Calculated properties

Calculations on gaseous GaCl2(NiPr2) (name: dichloro(diisopropylamido)gallium) with G0W0@ωB97X-D3(BJ)//ωB97X-D3(BJ) (remark: not checked against measurements) yield a binding energy of occupied level 2 (counted from the highest, with levels of like energy grouped) of 11.1 eV, a binding energy of occupied level 3 (counted from the highest, with levels of like energy grouped) of 11.5 eV, a binding energy of occupied level 4 (counted from the highest, with levels of like energy grouped) of 11.7 eV, a binding energy of occupied level 5 (counted from the highest, with levels of like energy grouped) of 11.9 eV, a binding energy of occupied level 6 (counted from the highest, with levels of like energy grouped) of 12.2 eV and a binding energy of occupied level 7 (counted from the highest, with levels of like energy grouped) of 12.4 eV.